First-principles data

Within r²SCAN+rVV10, a slab model of the orthorhombic Pca21 Hf0.5Zr0.5O2 (001) surface (free-standing, 6 cation layers) (polarization parallel to c, Hf and Zr on alternate planes, 1×2 cell, 2 × (OH⁻ added at the polarization's positive face, H⁺ added at its negative face), 1 Ba substituting Hf and 1 O vacancy per 53 Å² cell, dopants in the middle layers of the film) (remark: not checked against measurements) is found to have a mean effective coordination number of Ba of 7.8, a mean bond length of Ba of 2.623 Å, a mean Bader charge of Ba of 1.55 e, a shortest distance from Ba to O vacancy of 1.72 Å and a mean change in the bond vectors far from the dopants of 0.14 Å.